DFT results

Compound & Symmetry & Functional & Calculated least direct gap by G0W0 with spin-orbit coupling [eV] & Calculated excess of the least direct gap over the band gap by G0W0 with spin-orbit coupling [eV] \\
\hline
BaGa2GeS6 & P1, #1 & G₀W₀@r²SCAN (with r²SCAN's spin-orbit coupling added) & 4.38 & 0.00 \\